{"compound": "diamond-cubic germanium", "space_group": "Fd-3m", "system": "Al interstitial defect, N_defect = 1e20 cm^-3, charge state +1, free-carrier scattering omitted", "method": "r2SCAN + T-matrix and Boltzmann transport", "remark": "this method missed its lab check on dopants that give free carriers", "mean phonon-defect scattering rate from the force-constant change alone (0.5 THz) [ns⁻¹]": 0.024, "mean phonon-defect scattering rate from the force-constant change alone (1 THz) [ns⁻¹]": 0.36, "mean phonon-defect scattering rate from the force-constant change alone (1.5 THz) [ns⁻¹]": 3.2, "mean phonon-defect scattering rate from the force-constant change alone (2 THz) [ns⁻¹]": 50, "mean phonon-defect scattering rate from the force-constant change alone (3 THz) [ns⁻¹]": 38, "mean phonon-defect scattering rate from the force-constant change alone (4 THz) [ns⁻¹]": 84}
{"compound": "second intermediate in the aqueous cleavage of the B-O bond of BF2-OSi(OH)3 (a cluster model of borosilicate glass) by water", "system": "3 further explicit waters, in pure water, associative path; at this point: adduct", "method": "ωB97M-V/SMD//B3LYP-D4", "B-O Wiberg bond order (bond to the leaving group)": 0.58, "intrinsic atomic orbital charge on the central B [e]": 1.03, "intrinsic atomic orbital charge on the leaving O [e]": -0.79}
{"compound": "unsupported 8-cation-layer (101) slab cleaved from ferroelectric o-HfO2 (Pca21)", "system": "polar axis c, with 1 × (O²⁻ added on the positive face and O²⁻ taken off on the negative face) per 36 Å² cell", "method": "one-shot HSE06 on r2SCAN+rVV10 orbitals and geometries", "remark": "not checked against measurements; includes the effect of the field from its faces' net charge", "excess energy per surface area (mean of both faces, relative to the crystal) [J/m²]": 1.874, "energy relative to the bulk monoclinic (P21/c) phase [meV per cation]": 604.1, "energy change from the bare film (per pair of charges put on the faces, negative if favorable) [eV]": -0.258}
{"compound": "an adlayer of atomic I on Ru/Si-terminated CsCl-type RuSi(110)", "system": "0.97 nm² cell", "method": "rev-vdW-DF2", "work function (7.2 per nm²) [eV]": 5.16, "mean Bader charge per adsorbate (7.2 per nm²) [e]": -0.22, "work function (8.2 per nm²) [eV]": 4.90, "mean Bader charge per adsorbate (8.2 per nm²) [e]": -0.22}
{"compound": "BaSi (barium monosilicide)", "space_group": "Cmcm", "system": "DFT-r2SCAN optimised structure, c0 < a0 < b0", "method": "PBEsol + Boltzmann transport with a constant relaxation time", "remark": "the same calculation in r2SCAN missed its lab check on Hall coefficients for a constant mean free path; the mean Hall coefficient's sign depends on the scattering that is assumed; so anisotropic that a polycrystal's value can lie far from the mean", "ordinary weak-field Hall coefficient at 295 K (negative if electron-like) (field along a) [×10⁻¹⁰ m³/C]": -32.7, "ordinary weak-field Hall coefficient at 295 K (negative if electron-like) (field along b) [×10⁻¹⁰ m³/C]": 51.4, "ordinary weak-field Hall coefficient at 295 K (negative if electron-like) (field along c) [×10⁻¹⁰ m³/C]": -14.7, "ordinary weak-field Hall coefficient at 295 K (negative if electron-like) (averaged over directions) [×10⁻¹⁰ m³/C]": 1.32}
{"compound": "OSG (SiCOH) with one methyl group per three Si atoms (modeled as Si30C10O55H30)", "system": "reaction Si-O + HCl → Si-Cl + H-O of one molecule with one Si-O bond, at a representative 1.62 Å Si–O bond, attacked Si coordinated by 4 O, leaving O by 2 Si, Si–O–Si angle 132°, before adsorption of the molecule", "method": "r2SCAN+rVV10", "remark": "the glass is a bond-switching model", "Bader charge of the attacked Si [e]": 3.27, "Bader charge of the leaving O [e]": -1.63}
{"compound": "dissociation of adsorbed PH3 into PH2* and H* on Al-terminated θ-CuAl2(001)", "method": "rev-vdW-DF2", "remark": "this method missed its lab check", "activation barrier from the adsorbed reactant [eV]": 0.58, "energy of the transition state relative to the gas-phase reactant [eV]": 0.06}
{"compound": "gas-phase reaction SiHMe(OEt)2 + H2O → SiMe(OH)(OEt)2 + H2", "method": "PBE0-D3(BJ)", "remark": "not checked against measurements; the barrier from the reactants' complex may be much higher", "activation enthalpy at 298 K (one step, from separated reactants) [kJ/mol]": 119.6, "activation entropy at 298 K and 1 bar (one step, from separated reactants) [J/(mol K)]": -165}
{"compound": "H_ad on Mo(110)", "method": "optB88-vdW//rev-vdW-DF2", "remark": "the same calculation in rev-vdW-DF2 missed its lab check", "formation energy (against H2(g)) [eV]": -0.67}
{"compound": "gas-phase dissociation Sb(SiMe3) → Sb + SiMe3", "method": "B2GP-PLYP-D3(BJ)//ωB97X-D3(BJ)", "remark": "not checked against measurements", "bond dissociation energy at 0 K [eV]": 2.32}
{"compound": "gaseous Mo(NMe2)5", "method": "PBE0-D3(BJ)", "dipole moment [D]": 0.29, "HOMO energy [eV]": -4.56, "calculated HOMO-LUMO gap [eV]": 3.06, "zero-point energy [kJ/mol]": 1078.7, "standard entropy at 298 K [J/(mol K)]": 666, "harmonic wavenumber of the strongest infrared band [cm-1]": 2971}
{"compound": "antipolar Pbca Hf0.5Zr0.5O2 (100) slab in vacuum (3 cation layers)", "system": "Miller indices referred to a 10.0 × 5.2 × 5.1 Å cell, alternating Hf and Zr planes, clean surface", "method": "PBEsol on r2SCAN+rVV10 geometries", "remark": "not checked against measurements", "energy of the crystal that it was cut from relative to the bulk monoclinic (P21/c) phase [meV per cation]": 40.9}
{"compound": "dissociative electron ionisation of an isolated CFCl2 molecule into CCl2⁺, atomic fluorine and 2 outgoing electrons", "method": "B2GP-PLYP-D3(BJ)//ωB97X-D3(BJ)", "remark": "not checked against measurements", "thermochemical threshold energy at 0 K [eV]": 13.21}
{"compound": "gaseous Rh(Me-amd)", "system": "name: (N,N'-dimethylacetamidinato)rhodium", "method": "B2GP-PLYP-D3(BJ)//ωB97X-D3(BJ)", "remark": "not checked against measurements; a ground state's spin is unsure", "anion vertical detachment energy [eV]": 0.54}
{"compound": "two-atom system of uncharged Na and Mg in free space", "system": "lowest electronic state identified", "method": "scalar-relativistic r2SCAN", "energy of the next electron configuration found above the lowest (2.8 Å apart) [eV]": 0.82, "energy of the next electron configuration found above the lowest (3 Å apart) [eV]": 0.95}
{"compound": "metathesis reaction VOCl3 + BH3 → VH(O)Cl2 + BH2Cl in the gas phase", "method": "CCSD(T)//ωB97X-D3(BJ)", "remark": "not checked against measurements; its basis overbinds saddles with such heavy atoms, so the barrier is probably too low", "transition-state enthalpy at 298 K (relative to the separated reactants, singlet path, step 2 of 2) [kJ/mol]": -16.4}